Calculated properties

C substituting for Si at the (110) twin boundary in MnP-type NiSi, 1.47 solute atoms per nm²; DFT-r2SCAN (remark: not checked against measurements); segregation energy from the same sort of site in bulk NiSi (negative if bound) (most stable site) -0.52 eV
[MnCl3(H2O)2]⁻(aq), trigonal bipyramidal, sextet; ωB97M-V/SMD//B3LYP-D4 with no outer waters; HOMO energy -9.056 eV; LUMO energy (may be a diffuse state) 0.592 eV; continuum solvation energy -250.5 kJ/mol; dipole moment (about the center of mass) 4.95 D
AlI2 adsorbed on the Al-terminated (110) surface of γ-TiAl; r²SCAN+rVV10//rev-vdW-DF2 (remark: the same calculation in rev-vdW-DF2 missed its lab check; the slab's lower magnetic state isn't used); formation energy (against Al(s), HI(g) and H2(g)) -3.80 eV
amorphous InGaZnO4 of low density (4.75 g/cm³), defect-free, quenched sample 8; HSE06 ΔSCF on r²SCAN geometries (remark: such values missed their lab check; a learned potential made the glass); change in the mean binding-energy difference O 1s less In 3d (relative to crystalline In2O3) 0.00 eV; change in the mean binding-energy difference O 1s less Ga 2p (relative to crystalline β-Ga2O3) -0.35 eV; change in the mean binding-energy difference O 1s less Zn 2p (relative to crystalline ZnO) -0.46 eV
single Mo adatom on 1 ML pseudomorphic Ru/Ta(110); DFT-PBEsol (remark: not checked against measurements; the adatom is metastable, as it's lower once it enters or rearranges the surface; it may sink or react before it hops; a lower route may have been missed; the clean slab's structure differs between functionals; the added element's arrangement is assumed); hopping diffusion barrier in the second easiest direction 0.680 eV
gas-phase reaction AsH2(NHtBu) → AsH2 + NHtBu; PBE0-D3(BJ); As-N distance to the leaving ligand in the reactant 1.843 Å; total Wiberg-Mayer bond order to the leaving ligand 0.96; relaxed force constant of the bond that breaks 290 N/m; Bader charge on the leaving ligand in the reactant -0.46 e; electronic dissociation energy to unrelaxed fragments 262 kJ/mol
neutral loss of PH3 on electron ionization of gaseous Ni(CO)2(PH3) (products: Ni(CO)2⁺ + PH3 + 2 e⁻); r²SCAN-D4//ωB97X-D3(BJ) (remark: not checked against measurements; the double hybrid and the other functionals disagree); thermochemical threshold energy at 0 K 9.64 eV
amorphous indium gallium zinc oxide with an atomic ratio of In:Ga:Zn = 5:1:6, O atom (bonded to 2 In and 1 Zn; 3.96 Å from the defect) at interstitial H (charge -1; as a hydroxyl; nearest metals Zn at 2.3 Å, In at 2.6 Å, In at 2.8 Å, Zn at 2.9 Å and In at 2.9 Å); HSE06 on r²SCAN geometries (remark: such values missed their lab check; a learned potential made the glass; it may ionize in a larger cell; metals trap two of the electrons, and in HSE06 such forms are almost never as stable as charge +1); quadrupole coupling C_Q of ¹⁷O 3.35 MHz
amorphous SiO2 with 4.1 OH per nm², reaction O-H* + Hf(MeCp)2Me(OMe) → O-Hf(MeCp)2(OMe)* + CH4 (Hf(MeCp)2Me(OMe) = methoxo(methyl)bis(methylcyclopentadienyl)hafnium) at a full inhibitor layer of (dimethylamino)trimethylsilane (bound by SiMe3(NMe2) + H* → SiC3H9* + C2H7N; 2.8 per nm²), less one molecule per cell,, 1.45 nm² cell, gas at 10 Pa; transition-state theory on optB88-vdW//r²SCAN+rVV10 (remark: not checked against measurements; one patch of a glass that a learned potential made; the slab has a lower form; with estimated vibrations); log10 of the rate constant of the reaction from the adsorbed state in s⁻¹ (250 °C) -1.9
Hf in place of one Ir atom in the top plane of the Ir(111) surface; rev-vdW-DF2 (remark: this method missed its lab check on pure metals); substitution energy (Hf taken from solid Hf, Ir returned to solid Ir) -2.84 eV; segregation energy (from the like site 4.4 Å deep, negative if this site is favored) -0.37 eV
clean Si(001)-2x1, Sb top layer, reaction P (adatom) + Sb (top layer) → P (top layer) + Sb (adatom) (incorporation of an adatom), 2.36 nm² simulation cell; rev-vdW-DF2//r²SCAN+rVV10 (remark: not checked against measurements; includes a rearrangement of the surface); incorporation energy (negative if favourable) -0.85 eV
isolated system of one neutral rubidium atom and one neutral bismuth atom, classical trajectories on the repulsive branch of the lowest potential curve found, at the stated c.m. energy; scalar-relativistic Hartree-Fock (remark: not checked against measurements); momentum-transfer cross section (at 100 eV) 6.00 Å²; momentum-transfer cross section (at 300 eV) 3.69 Å²; momentum-transfer cross section (at 1000 eV) 2.06 Å²; momentum-transfer cross section (at 3000 eV) 1.12 Å²
a-HfO2 (6.7 OH/nm²), (cyclopentadienyl)tris(dimethylamido)hafnium adsorbed on a full inhibitor layer of butylphosphonic acid (bound by BuPO3H2 + OH* → PC4H10O3* + H2O; 3.3 per nm²), supercell area 1.19 nm², p_gas = 10 Pa; transition-state theory on ωB97M-V//r²SCAN+rVV10 (remark: not checked against measurements; one patch of a glass that a learned potential made; with estimated vibrations); log10 of the equilibrium fractional coverage by the intact molecule, ignoring reactions (250 °C) -6.7
hexagonal gallium mononitride, Li replacing Ga (Li_Ga), charge +1, spin 3/2, about Cs symmetry, nucleus: N with 3 Ga at 1.91 to 1.92 Å and 1 Li at 1.95 Å, 3.35 Å from the atom with the most spin; r²SCAN on HSE06 geometries (remark: a lower, rearranged state exists; the ground state is unsure); quadrupole coupling eQVzz/h of ¹⁴N -0.69 MHz; net spin on the atom (in its Voronoi cell) 0.189 electrons
gas-phase dissociative electron attachment e⁻ + AlMe2(CF3) → AlMe2⁻ + CF3; ωB97M-V//ωB97X-D3(BJ) (remark: not checked against measurements); thermochemical threshold energy at 0 K 2.78 eV
MgO (Fm-3m), Na on Mg's site, in its lowest form at each charge; DFT-r2SCAN (remark: not checked against measurements); relaxation volume (charge -1, Fermi level at the valence band top) 5.3 Å³; relaxation volume (charge -1, Fermi level at the conduction band bottom) -4.5 Å³; slope of the formation energy with tensile biaxial strain in the (001) plane (charge -1, Fermi level at the valence band top) -77 meV/%; slope of the formation energy with tensile strain under uniaxial stress along [110] (charge -1, Fermi level at the valence band top) -36 meV/%
H-covered Ge(001)-2×1, with its top layer of Si, band of the twist of SiH2 bonded to two Ge (2 modes per cell) at the reacting site before the step H* + H* → H2(g) (with both atoms from the first of two neighbouring top atoms that aren't dimerised (SiH-H and SiH-H); each site atom also has an outer H), slab model with a cell area of 2.6 nm²; r²SCAN+rVV10 (remark: not checked against measurements; this method's intensities are noisy on Si and Ge, and weak ones by twofold or more); infrared intensity (per cell, field normal to the surface) 0.0 km/mol
layered hexagonal (held flat) Al0.67Sc0.33N with Ga on 16.7% of the cation sites, clamped to the wurtzite phase's (0001) plane at -1% biaxial strain, one quasi-random Al24Sc16Ga8N48 cell; r²SCAN+rVV10 (remark: not checked against measurements); energy relative to the wurtzite film 334.6 meV per formula unit
reaction Al(acac)(CH3)2* → Al(acac)(CH3)* + CH3* on Al-terminated θ-CuAl2(001), acac: acetylacetonate; r²SCAN+rVV10//rev-vdW-DF2 (remark: the same calculation in rev-vdW-DF2 missed its lab check); activation barrier from the adsorbed reactant 0.26 eV; energy of the transition state relative to the gas-phase reactant -1.73 eV
amorphous indium gallium zinc oxide with an atomic ratio of In:Ga:Zn = 3:2:1, O atom (neighbours Ga at 1.83 Å (which has 2 O), Ga at 1.90 Å (4 O), In at 2.12 Å (5 O); 2.72 Å from the defect) at an O vacancy holding one H (charge 0; as H on metal; the missing O was bonded to 2 In and 1 Ga; nearest metals Ga at 1.9 Å, In at 2.0 Å, In at 2.3 Å, Ga at 3.3 Å and Zn at 3.4 Å); LAK on r²SCAN geometries (remark: not checked against measurements; a learned potential made the glass; it may ionize in a larger cell; this form is never the stable one in HSE06); isotropic ¹⁷O hyperfine coupling -42.1 MHz; principal ¹⁷O hyperfine value (smallest in size) -33.6 MHz; principal ¹⁷O hyperfine value (middle in size) -34.1 MHz; principal ¹⁷O hyperfine value (largest in size) -58.5 MHz
gas-phase dissociation GeMe2Br → GeMe2 + Br; r²SCAN-D4//ωB97X-D3(BJ) (remark: not checked against measurements; a structure keeps a stray imaginary mode); bond dissociation energy at 0 K 2.82 eV
copper (No. 225), substitutional-interstitial Al-H pair (Al on the Cu site), supercell with 108 lattice sites; DFT-r2SCAN; Al-H distance (in the most stable configuration found) 4.00 Å
a parallel bilayer of H-MoTe2 in AbA BcB stacking, at +2% biaxial strain, sites lettered from the bottom, anions in capitals; rev-vdW-DF2 with spin-orbit coupling (remark: not checked against measurements); calculated band gap 0.67 eV
gas-phase ion-pair formation e⁻ + PCl2(OiPr) → PCl(OiPr)⁺ + Cl⁻ + e⁻; PBE0-D3(BJ)//ωB97X-D3(BJ) (remark: not checked against measurements); thermochemical threshold energy at 0 K 7.33 eV